| Formula | Symmetry | Functional | Remark | Energy of mixing from CdHg2ZnTe4 and CdHg2ZnS4 in the Amm2 structure [meV/atom] |
|---|---|---|---|---|
| CdHg2ZnTe2S2 | Amm2 | PBEsol+U | doubtful: it includes the strain energy of another functional's geometry | 42.16 |